DFT results

HSE06 ΔSCF on r²SCAN+rVV10 geometries predicts that a surface Ga atom (bonded to 5 O; 4.4 Å below the adsorbate-free surface's top heavy atom) beside intact adsorbed BCl3 on amorphous InGaZnO₄ surface at a coverage of 6.9 OH per nm² (adsorbed at a surface density of 0.86 × 10¹⁴ per cm²) (remark: its lab check passed, but had no case like this; one small patch, and a learned potential made the glass; the surface is metastable, as it has a lower form; its calibration, in a metal, may not carry over; a bond of the surface opens) has a core-level Ga 2p3/2 binding energy (from the vacuum level of the adsorbate-free surface, calibrated to one measured line) of 1122.08 eV.